Computed values

According to r2SCAN, orthorhombic AlPd4Ni (Cmmm) has a mean Bader charge (Ni) of 0.20 e, a mean Bader charge (Pd) of -0.55 e and a mean Bader charge (Al) of 1.99 e.

According to r2SCAN+U, tetragonal AlMnMg30O32 (P4/mmm) has a mean Bader charge (Mg) of 1.74 e, a mean Bader charge (Mn) of 0.81 e, a mean Bader charge (Al) of 2.57 e and a mean Bader charge (O) of -1.74 e.

According to r2SCAN, CuPd3Se6 (R3) has a mean Bader charge (Cu) of 0.54 e, a mean Bader charge (Pd) of 0.29 e and a mean Bader charge (Se) of -0.23 e.

At the r2SCAN+U level, ZnMn2GeO6 (R3) shows a mean Bader charge (Zn) of 1.37 e, a mean Bader charge (Mn) of 1.80 e, a mean Bader charge (Ge) of 2.51 e and a mean Bader charge (O) of -1.25 e.

At the r2SCAN+rVV10 level, rhombohedral ScTlNa2I6 (R3) shows a mean Bader charge (Na) of 0.87 e, a mean Bader charge (Tl) of 0.60 e, a mean Bader charge (Sc) of 1.82 e and a mean Bader charge (I) of -0.69 e.

At the r2SCAN level, tetragonal GaHf2As3 (P-4m2) shows a mean Bader charge (Hf) of 1.69 e, a mean Bader charge (Ga) of -0.08 e and a mean Bader charge (As) of -1.10 e.

At the r2SCAN level, tetragonal Nb2CuSrO6F (I-4m2) shows a mean Bader charge (Sr) of 1.68 e, a mean Bader charge (Cu) of 0.84 e, a mean Bader charge (Nb) of 2.81 e, a mean Bader charge (O) of -1.21 e and a mean Bader charge (F) of -0.86 e.

At the r2SCAN level, monoclinic Pd8SiSb2 (C2/m) shows a mean Bader charge (Pd) of -0.27 e, a mean Bader charge (Si) of 0.97 e and a mean Bader charge (Sb) of 0.59 e.

At the r2SCAN level, orthorhombic Pd6CrV2 (Fmmm) shows a mean Bader charge (V) of 1.08 e, a mean Bader charge (Cr) of 0.81 e and a mean Bader charge (Pd) of -0.49 e.

According to r2SCAN+rVV10, C14H10FNOS (P-1) has a mean Bader charge (C) of 0.16 e, a mean Bader charge (H) of 0.07 e, a mean Bader charge (O) of -1.16 e, a mean Bader charge (N) of -1.27 e, a mean Bader charge (S) of 0.22 e and a mean Bader charge (F) of -0.70 e.

At the r2SCAN+rVV10 level, monoclinic TiFeTe3 (P21/m) shows a mean Bader charge (Fe) of 0.54 e, a mean Bader charge (Ti) of 1.47 e and a mean Bader charge (Te) of -0.67 e.

At the r2SCAN level, orthorhombic Ga2Ca2BaGe2 (Immm) shows a mean Bader charge (Ba) of 1.16 e, a mean Bader charge (Ca) of 1.38 e, a mean Bader charge (Ga) of -0.50 e and a mean Bader charge (Ge) of -1.46 e.

At the r2SCAN level, orthorhombic WPaRbO6 (Imma) shows a mean Bader charge (Rb) of 0.93 e, a mean Bader charge (Pa) of 3.02 e, a mean Bader charge (W) of 3.21 e and a mean Bader charge (O) of -1.19 e.

According to r2SCAN, monoclinic TmPb2SbO6 (C2/m) has a mean Bader charge (Pb) of 1.39 e, a mean Bader charge (Tm) of 2.21 e, a mean Bader charge (Sb) of 3.07 e and a mean Bader charge (O) of -1.35 e.

According to r2SCAN, hexagonal Ti3C2Sb (P63/mmc) has a mean Bader charge (Ti) of 1.61 e, a mean Bader charge (C) of -1.97 e and a mean Bader charge (Sb) of -0.88 e.

According to r2SCAN, tetragonal ordered Ca3Mg0.5Zn0.5 (I4/mmm) has a mean Bader charge (Ca) of 0.67 e, a mean Bader charge (Mg) of -1.96 e and a mean Bader charge (Zn) of -2.05 e.